Calculated properties

ordered HgSe0.25S0.75 [P-43m, #215] by r2SCAN (remark: doubtful: it includes the strain energy of another functional's geometry) => enthalpy of mixing ΔH_mix from the F-43m end members HgS and HgSe 3.835 meV/atom